| crystal | symmetry | functional | calculated band gap [eV] |
|---|---|---|---|
| Rh-Ag-Cu-Al compound Rh3AgCu2Al2 | Pmmm | MS0 | 0.00 |